Computed values

Compound & Space group & System & Functional & Lowest optical-branch frequency at the BZ center (negative for an imaginary mode) [cm⁻¹] \\
\hline
trigonal AsGaIn₃N₃ & P3m1, trigonal & [0001], [11-20] shear strain component = +4.5% & PBEsol & 26.29 \\
CdZnSiO4 & Pmma & - & PBE & -32.38 \\